- In2Ga2PAs3 in Fmm2, neutral Ga vacancy, 32-atom cell, from the pure elements: N12 (remark: doubtful: it includes the strain energy of another functional's geometry) formation energy 3.5 eV
- monoclinic P₄Sr in P2₁/c, neutral interstitial P (Pᵢ), 30-atom simulation cell, P-rich chemical potentials: PBEsol (remark: doubtful) formation energy 0.9 eV
- tetragonal CdClF₂Tl in P4mm, neutral H at an interstitial site (Hᵢ), 30-atom supercell, referenced to the pure elements: PET-OMat-S (machine-learned potential) (remark: doubtful: it includes the strain energy of another functional's geometry) formation energy 1.0 eV
- orthorhombic La₃OZn in Imma, neutral C at an interstitial site (Cᵢ), 30-atom supercell, referenced to the pure elements: HSE06 (remark: doubtful: it includes the strain energy of another functional's geometry) formation energy 0.2 eV